Calculated properties

Calculations on ordered Hg0.5Zn0.5Te (P-4m2) with strained cells' stresses (r2SCAN) yield a longitudinal modulus, as AMSET was given it of 69 GPa.